| Crystal | Case | Method | Remark | Ru-C bond length in the transition state (breaking bond) [angstrom] | C-H bond length in the transition state (forming bond) [angstrom] | Transition-state imaginary-mode wavenumber with immobile slab atoms, sign dropped [1/cm] | Total net Bader charge of the adsorbed species in the TS geometry [e] | Zero-point energy correction to the forward activation energy [eV] |
|---|---|---|---|---|---|---|---|---|
| the reaction Ru(dmpd)* + H* → Ru* + Hdmpd* on Ru(10-11) | Hdmpd: 2,4-dimethyl-1,3-pentadiene, dmpd: 2,4-dimethylpentadienyl | rev-vdW-DF2 | close to its periodic image, so may depend on the cell's size; the saddle is only one stage's, and another may be higher; DFT didn't follow the whole path; an earlier saddle may be higher | 2.70 | 1.40 | 662 | -0.59 | -0.06 |